First-principles data

## Si(100)-(2×1), with one H on each dimer atom, surface Si atom (bonded to H and 3 Si; 1.3 Å below the adsorbate-free surface's top heavy atom) beside reacted NF3 (split into FN (on Si) and 2 × F (on Si)), coverage 0.85 per nm²
HSE06 ΔSCF on r2SCAN+rVV10 geometries results
remark: other products may be lower
BE(Si 2p3/2) relative to E_vac of the surface prior to adsorption (single-line experimental calibration): 103.71 eV
Si 2p3/2 CLS relative to the substrate component: -0.20 eV

## (0001)-oriented crystalline SiO2 (α-quartz) with 9.7 geminal surface hydroxyls per nm², surface Si atom (bonded to 3 O, and to N of the adsorbate; 1.0 Å below the adsorbate-free surface's top heavy atom) beside reacted NH (turned into H2NO (with OH from the slab, on Si)), areal coverage of 0.70 per square nanometer
HSE06 ΔSCF on r2SCAN+rVV10 geometries results
remark: its lab check passed, but had no case like this; other products may be lower
BE(Si 2p3/2) relative to E_vac of the surface prior to adsorption (single-line experimental calibration): 108.41 eV
Si 2p3/2 CLS relative to the substrate component: -0.33 eV

## bare, unpassivated NiSi(010) (space group No. 62, Pnma setting, b shortest), surface Si atom (bonded to 4 Ni and Si, and to S of the adsorbate; level with the adsorbate-free surface's top heavy atom) beside intact adsorbed SOCl2, areal coverage of 0.89 per square nanometer
r2SCAN ΔSCF on r2SCAN+rVV10 geometries results
remark: its lab check passed, but had no case like this; the thin slab distorts; the surface is metastable, as it has a lower form; at best metastable, as a reacted form is lower
binding energy of the Si 2p3/2 photoemission line (zero at the Fermi level, calibrated using one measured line): 99.61 eV
Si 2p3/2 CLS relative to the substrate component: 0.04 eV
initial-state term of ΔE_B(Si 2p3/2) relative to the substrate line: 0.15 eV
final-state term of ΔE_B(Si 2p3/2) relative to the substrate peak: -0.11 eV

## uncovered (111) face of CoSi2 with a terminal silicon–cobalt–silicon trilayer, surface Si atom (bonded to 3 Co and 3 Si, and to Cl of the adsorbate; level with the adsorbate-free surface's top heavy atom) beside reacted Si2Cl6 (split into Cl5Si2 (on Co) and Cl (on Co and Si)), areal coverage of 0.91 per square nanometer
r2SCAN ΔSCF on r2SCAN+rVV10 geometries results
remark: its lab check passed, but had no case like this; other products may be lower
binding energy of the Si 2p3/2 photoemission line (zero at the Fermi level, calibrated using one measured line): 99.61 eV
Si 2p3/2 CLS relative to the substrate component: 0.22 eV
initial-state term of ΔE_B(Si 2p3/2) relative to the substrate line: 0.29 eV
final-state term of ΔE_B(Si 2p3/2) relative to the substrate peak: -0.07 eV

## amorphous Si3N4 surface with 4.3 NH2 and 4.3 NH groups per nm², surface Si atom (bonded to 3 N, and to C of the adsorbate; 1.3 Å below the adsorbate-free surface's top heavy atom) beside reacted InMe3 (split into C2H6In (on N) and CH3 (on Si)), areal coverage of 0.86 per square nanometer
PBEsol ΔSCF on r2SCAN+rVV10 geometries results
remark: its lab check passed, but had no case like this; one small patch, and a learned potential made the glass; the surface is metastable, as it has a lower form; other products may be lower
BE(Si 2p3/2) relative to E_vac of the surface prior to adsorption (single-line experimental calibration): 105.15 eV
Si 2p3/2 CLS relative to the substrate component: 0.04 eV